DFT results

HCO adsorbate on Ni2Al3(10-11), Al-terminated by rev-vdW-DF2 -> net Bader charge on the adsorbate -2.36 e, work function change on adsorption (one adsorbate per 1.21 nm²) 0.00 eV, highest harmonic wavenumber of the adsorbate 2982 cm-1
Si2H6 on Mo(110) with 7.1 preadsorbed F atoms per nm², surface cell area 1.12 nm² by rev-vdW-DF2 (remark: the layer rearranges into a higher form than its reference, and a lower one may exist; an adsorbate has partly split; an adsorbed state may be short-lived; it may split as it lands) -> net Bader charge on the adsorbate -0.81 e, work function change on adsorption -0.42 eV
SiH3CH3 adsorbed on the Cl-precovered (8.1 nm⁻²), Si-terminated (112) surface of tetragonal MoSi2, surface cell area 1.24 nm² by rev-vdW-DF2 (remark: the surface itself rearranges; the layer has a lower arrangement that the search missed; may include a further rebuilding of the surface) -> net Bader charge on the adsorbate 0.02 e, work function change on adsorption -0.14 eV, highest harmonic wavenumber of the adsorbate 3025 cm-1
Al(CH3CH(CH2)CH3)3 adsorbed on Al/Ni-terminated NiAl(110) precovered with 2.4 Me-amd per nm², 1.64 nm² cell, Me-amd: N,N'-dimethylacetamidinate by rev-vdW-DF2 (remark: it may split as it lands) -> net Bader charge on the adsorbate -0.05 e, work function change on adsorption 0.26 eV, highest harmonic wavenumber of the adsorbate 3005 cm-1
(CH3)2NNH2 adsorbed on Ir(111) precovered with 7.8 CO per nm², 1.03 nm² cell by rev-vdW-DF2 (remark: the layer rearranges into a higher form than its reference, and a lower one may exist) -> net Bader charge on the adsorbate 0.40 e, work function change on adsorption -1.01 eV, highest harmonic wavenumber of the adsorbate 3304 cm-1
Ru(CO)4 on CO-precovered Ru(0001) (3.9 CO/nm²), surface cell area 1.02 nm² by rev-vdW-DF2 (remark: a ligand is bound by another atom than usual; an adsorbed state may be short-lived) -> net Bader charge on the adsorbate -1.19 e, work function change on adsorption 0.22 eV, highest harmonic wavenumber of the adsorbate 2008 cm-1
TiCl4 on Si-terminated C54 TiSi2(111) with preadsorbed CH3 (8.8 nm⁻²), surface cell area 1.36 nm² by rev-vdW-DF2 (remark: the surface itself rearranges; an adsorbed state may be short-lived; may include a further rebuilding of the surface) -> net Bader charge on the adsorbate -0.28 e, work function change on adsorption 0.89 eV, highest harmonic wavenumber of the adsorbate 474 cm-1
SiCl4 on CO-covered, Si-terminated NiSi2(111) (CO coverage 7.8 nm⁻²), surface cell area 1.15 nm² by rev-vdW-DF2 (remark: an adsorbed state may be short-lived; the layer has a lower arrangement that the search missed; the layer is metastable) -> net Bader charge on the adsorbate 0.02 e, work function change on adsorption -0.17 eV, highest harmonic wavenumber of the adsorbate 596 cm-1
cyclo[C(CHCH)CH(O)CHCHCH] adsorbed on Rh(100) by rev-vdW-DF2 -> net Bader charge on the adsorbate -0.79 e, work function change on adsorption (one adsorbate per 1.16 nm²) -0.89 eV, highest harmonic wavenumber of the adsorbate 3081 cm-1
H2 adsorbed on Si-terminated tetragonal WSi2(112) precovered with 12.1 O per nm², 1.24 nm² cell by rev-vdW-DF2 (remark: the surface itself rearranges; may include a further rebuilding of the surface) -> net Bader charge on the adsorbate 0.00 e, work function change on adsorption -0.03 eV, highest harmonic wavenumber of the adsorbate 4257 cm-1
N2 on Si(111) terminated by one Cl atom per surface Si atom, non-dissociative adsorption, θ = 0.87 nm⁻² by r2SCAN+rVV10 -> net Bader charge on the adsorbate 0.00 e, vacuum level shift on adsorption 0.00 eV
SiH2CH3 on CoSi2(111), Si termination, precovered with 4.0 (Cp) per nm², surface cell area 1.49 nm² by rev-vdW-DF2 (remark: the layer has a lower arrangement that the search missed) -> net Bader charge on the adsorbate -0.15 e, work function change on adsorption -0.06 eV, highest harmonic wavenumber of the adsorbate 3079 cm-1